Formula, Space group, Case, Method, Remark, Result
SrNiGe3 (strontium nickel germanide), #107, "neutral V_Sr, 25-atom simulation cell", GGA-PBEsol, -, density of electronic states g(E) within roughly 0.4 eV on either side of the Fermi level 0.370 states/eV per atom
BaCoGa4, Pmma, "neutral Ga-on-Co antisite, 24-atom cell", optB88-vdW, -, density of electronic states g(E) within roughly 0.4 eV on either side of the Fermi level 0.386 states/eV per atom
Rh2NiGa3 intermetallic, #123, "Al_Ga (14-fold site), 1/12 substitution", HSE, -, density of electronic states g(E) within roughly 0.4 eV on either side of the Fermi level 0.289 states/eV per atom
Ir2ZnGa intermetallic, #65, -, DFT-LDA, -, density of electronic states g(E) within roughly 0.4 eV on either side of the Fermi level 0.286 states/eV per atom
HfPdNiAl, P63mc, "Au substituting for Ni, 1 in 8", r²SCAN, -, density of electronic states g(E) within roughly 0.4 eV on either side of the Fermi level 0.474 states/eV per atom
Nb5W intermetallic, #65, "neutral W_Nb (next to 8 Nb), 24-atom simulation cell", r²SCAN+D3(BJ)-ATM, -, density of electronic states g(E) within roughly 0.4 eV on either side of the Fermi level 1.115 states/eV per atom
W3Si5C8, #6, -, r²SCAN, -, density of electronic states g(E) within roughly 0.4 eV on either side of the Fermi level 0.331 states/eV per atom
YGa2Sb (yttrium gallium antimonide), #123, "Bi_Sb, 1/8 substitution", r²SCAN, -, density of electronic states g(E) within roughly 0.4 eV on either side of the Fermi level 0.342 states/eV per atom
Ti3Nb2Al2C3 (titanium niobium aluminum carbide), #160, -, GGA-PBEsol, -, density of electronic states g(E) within roughly 0.4 eV on either side of the Fermi level 0.346 states/eV per atom
Hf2Fe2Zn intermetallic, #127, "neutral V_Zn, 30-atom simulation cell", N12, -, density of electronic states g(E) within roughly 0.4 eV on either side of the Fermi level 1.100 states/eV per atom; spin polarization near the Fermi level -17.41 %; cell spin magnetic moment 11.4 μB; maximum spin magnetic moment on a single atom 1.280 μB
Hf2RhNiCu2Al2, P-4m2, "neutral Hf-on-Rh antisite, 32-atom cell", HSE, -, density of electronic states g(E) within roughly 0.4 eV on either side of the Fermi level 0.429 states/eV per atom
Ca6In2O (calcium indium oxide), #225, -, GGA-PBEsol, doubtful, density of electronic states g(E) within roughly 0.4 eV on either side of the Fermi level 0.714 states/eV per atom
Ir2AuZn3 intermetallic, #12, -, DFT-LDA, -, density of electronic states g(E) within roughly 0.4 eV on either side of the Fermi level 0.237 states/eV per atom
anti-rutile dititanium nitride, -, -, GGA-PBEsol, -, density of electronic states g(E) within roughly 0.4 eV on either side of the Fermi level 0.506 states/eV per atom
PtIn2 intermetallic, #225, "Sc_In, 1/16 substitution", HSEsol, -, density of electronic states g(E) within roughly 0.4 eV on either side of the Fermi level 0.368 states/eV per atom
Ti6In6P2N, #12, -, GGA-PBEsol, -, density of electronic states g(E) within roughly 0.4 eV on either side of the Fermi level 0.595 states/eV per atom; mixing energy relative to Ti2In2N and Ti2In2P in the R-3m structure 9.444 meV/atom